AuFe2Zn (P4/mmm, #123) by GGA-PBEsol -> average volume per atom 13.2 Å³ per atom
Al2SnSe (I-42d, #122) by GGA-PBEsol -> frequency of the lowest Γ-point optical mode (negative values denote imaginary frequencies) 59.23 cm^-1
HfTiC2 (Pmmn) by GGA-PBEsol -> bulk resistivity at room temperature 15.9 μΩ cm
RbAg2H2F (I4/mmm, #139) by HSE -> frequency of the lowest Γ-point optical mode (negative values denote imaginary frequencies) -648.2 cm^-1